First-principles data

According to DFT (r2SCAN), Mg<sub>3</sub>NiPt<sub>2</sub>Sn<sub>3</sub> (space group P3m1) has a width of the photon-energy interval showing hyperbolic behaviour of 0.00 eV, a C*<sub>ab</sub> of 23, a CIELAB lightness of 83, a CIELAB red–green component of 0.00, a color coordinate b* of 23 and a smallest principal plasma frequency ħω_p of 6.30 eV.
At the DFT (r2SCAN) level, ordered MgPd<sub>2</sub>Ge<sub>0.5</sub>Si<sub>0.5</sub> (space group P4/mmm) shows a width of the photon-energy interval showing hyperbolic behaviour of 0.00 eV, a C*<sub>ab</sub> of 33, a CIELAB lightness of 65, a CIELAB red–green component of 30, a color coordinate b* of 12 and a smallest principal plasma frequency ħω_p of 6.89 eV.
According to DFT (r2SCAN), VReCo<sub>2</sub>B<sub>2</sub> (space group Pmn2<sub>1</sub>) has a width of the photon-energy interval showing hyperbolic behaviour of 0.00 eV, a C*<sub>ab</sub> of 4, a CIELAB lightness of 82, a CIELAB red–green component of 3, a color coordinate b* of 3 and a smallest principal plasma frequency ħω_p of 1.58 eV.
According to DFT (r2SCAN), Al<sub>6</sub>PbSi<sub>4</sub> (space group R-3c) has a width of the photon-energy interval showing hyperbolic behaviour of 0.00 eV, a C*<sub>ab</sub> of 0.00, a CIELAB lightness of 93, a CIELAB red–green component of 0.00, a color coordinate b* of 0.00 and a smallest principal plasma frequency ħω_p of 4.71 eV.